Calculated properties

SnBr₄·5H₂O in C2/c | r2SCAN+rVV10 | conduction-band effective mass: 0.70 m_0
Nd2Cu2O2SeS in P4mm | DFT (r2SCAN) | conduction-band effective mass: 0.40 m_0
Ag3PSe4 in I-42m | r2SCAN+rVV10 | conduction-band effective mass: 0.13 m_0
CaCl₆CsTl in P312 | r2SCAN+rVV10 | conduction-band effective mass: 1.50 m_0
AlFe₃Na₄O₈ in P1 | r2SCAN+U | conduction-band effective mass: 38.00 m_0
CdF₆InLi in P4₂nm | DFT (r2SCAN) | conduction-band effective mass: 0.55 m_0
Ag₂Se₄SiSr in I222 | r2SCAN+rVV10 | conduction-band effective mass: 0.23 m_0
KYSe2 in R-3m | r2SCAN+rVV10 | conduction-band effective mass: 0.54 m_0
CdMgO₄Pb in Imma | DFT (r2SCAN) | conduction-band effective mass: 0.24 m_0
Bi₅Cl₁₂Ga₃ in R3̄c | r2SCAN+rVV10 | conduction-band effective mass: 4.80 m_0
Br₉C₂Dy₅ in P2₁/c | r2SCAN+rVV10 | conduction-band effective mass: 6.90 m_0
As₂Na₂Se₆Sn in P3̄ | r2SCAN+rVV10 | conduction-band effective mass: 0.29 m_0